With DFT (PBEsol), we obtain for a freestanding sheet of WReMoS3Se3 a ΔE_mix vs. isostructural 2D WMo2S3Se3 and 2D WRe2S3Se3 of 23.44 meV/atom.
Calculations on the (101) surface of NiIn2 in I4/mcm (4.2 Å film) with DFT (PBE) (remark: doubtful) yield a near-Fermi-level density of states (DOS, window half-width ≈ 0.2 eV) of 0.838 states/eV per atom.
With DFT (PBEsol), we obtain for Al substituting for Ga (site 3 of 5) in InGa5P6 in P3m1 (1 in 15) a computed widest DOS gap near the Fermi level E_F of 0.892 eV and a computed HOMO-LUMO gap of 0.892 eV.
Calculations on IrCoSi2 in P21, monoclinic with DFT (PBEsol) yield a formation energy from the elements of -0.67 eV atom⁻¹.